- NbCo5PtAl (Amm2): DFT-PBEsol formation energy -0.2 eV per atom